- gas-phase conversion of Sn(CH$_3$)$_4$ to Sn(CH$_3$)$_3$(PH$_2$) via protonolysis by PH$_3$ with release of CH$_4$: ωB97M-V//ωB97X-D3(BJ) κ$_{Eckart}$ (highest TS, 100 °C) 6.4, κ$_{Eckart}$ (highest TS, 200 °C) 2.6, κ$_{Eckart}$ (highest TS, 300 °C) 1.9, κ$_{Eckart}$ (highest TS, 400 °C) 1.5
- hydroxylated (101) face of α-cristobalite SiO$_2$ with 4.9 OH nm⁻² present as single silanols, band of the O-H stretch of weakly hydrogen-bonded OH bonded to Si (the lower in wavenumber of 2 such; 2 modes per cell) at the reacting site before the step O-H* + HfCp2Me2 → O-Hf(C5H5)2Me* + CH4, cell area 1.6 nm²: r2SCAN+rVV10 average bond length for the stretching mode 0.968 Å, longitudinal interatomic force constant (Cartesian IFC) of the bond 47.1 eV/Å², H-bond contact distance between H and O 2.30 Å
- gaseous InMe, name: methylindium: binary-encounter-Bethe (BEB) theory on G0W0 levels//ωB97X-D3(BJ) (remark: not checked against measurements) total electron ionization cross section at 8 eV 0.137 Å², total electron ionization cross section at 10 eV 0.758 Å², total electron ionization cross section at 12 eV 1.30 Å², total electron ionization cross section at 15 eV 2.48 Å², total electron ionization cross section at 20 eV 4.26 Å², total electron ionization cross section at 30 eV 6.51 Å²
- reaction Ir(C2H4)2(Cp)* + O* → Ir(cyclo[CCHCHCHCH])(C2H4)2* + OH* on Ir(111) precovered with 7.4 O per nm², surface cell area 1.61 nm²: harmonic transition-state theory on rev-vdW-DF2 (remark: this method missed its lab check on clean surfaces' barriers; may be too fast, as any rise to the separated fragments isn't counted) 200 °C forward rate constant per site at unit coverages, log10(k/s⁻¹) 6.0, 300 °C forward rate constant per site at unit coverages, log10(k/s⁻¹) 7.4, 400 °C forward rate constant per site at unit coverages, log10(k/s⁻¹) 8.3
- hydroxylated anatase TiO$_2$(001) surface with a terminal OH density of 4.7 nm⁻², reaction O-H* + SiH(NMe2)3 → O-SiH(NMe2)2* + HNMe2 (first ligand exchange), 1.28 nm² surface cell: r2SCAN+rVV10 (remark: this method missed its lab check on barriers; a barrierless path may exist; a higher saddle may lie on the way; a lower path may exist; the saddle covers only a later part of the step) ΔE‡ (from the start of the path) 0.38 eV, transition-state energy relative to the separated reactants -0.77 eV
- 4H-silicon carbide, complex of the Si vacancy and Si-site vanadium, 4H polytype, charge -1, spin 1, on the hexagonal site of Si and the quasi-cubic site of Si, about Cs symmetry, nucleus: C with 3 Si at 1.83 Å, 3.33 Å from the atom with the most spin, mean of 2 alike: HSE06 smallest-magnitude principal value of the ¹³C hyperfine tensor 40.7 MHz, ¹³C hyperfine principal value A$_2$ (intermediate in magnitude) 41.5 MHz, principal ¹³C hyperfine coupling constant of largest magnitude 107 MHz, core-polarization contribution to the ¹³C isotropic hyperfine coupling constant -25.2 MHz
- amorphous mixed oxide of indium, gallium and zinc in the atomic proportions 2:3:1, O atom (bonded to 2 In and 1 Zn; 3.47 Å from the defect) at interstitial H (charge +1; as a hydroxyl; nearest metals Zn at 2.3 Å, Ga at 2.6 Å, In at 2.6 Å, In at 2.7 Å and Ga at 2.9 Å): HSE06 on r2SCAN geometries (remark: such values missed their lab check; a learned potential made the glass) ¹⁷O NMR quadrupolar coupling parameter C_Q -2.55 MHz
- beta-Ga2O3 [C2/m], F on O's site next to Li on Ga's site, charge 0, spin 1/2, on the Ga site with 4 O at a mean 1.84 Å and the O site with 3 Ga at a mean 1.91 Å, about C1 symmetry, nucleus: Ga with 6 O at 1.92 to 2.08 Å, 2.02 Å from the atom with the most spin: HSE06 (remark: the isotropic part lacks core polarization) isotropic hf interaction constant a of ⁶⁹Ga -55.2 MHz, Ga-69 dipolar hyperfine constant A$_{dip}$ (A∥ = A$_{iso}$ + 2A_dip) -0.43 MHz